Task: estimate the revTPSS result for BaPbN<sub>2</sub>C<sub>2</sub>S<sub>2</sub>Cl<sub>2</sub> (Pm, monoclinic) (under uniaxial strain of -2.4% in the [010] direction, other dimensions fixed).
Answer: calculated lowest direct band-gap energy E<sub>dir</sub> 3.115 eV

Q: What does PBE+D3(BJ) give for a 2D sheet of ordered In<sub>0.75</sub>Ga<sub>0.25</sub>Te (in-plane ε<sub>xx</sub> = ε<sub>yy</sub> = -3%) (remark: doubtful)?
A: The EA is 3.92 eV.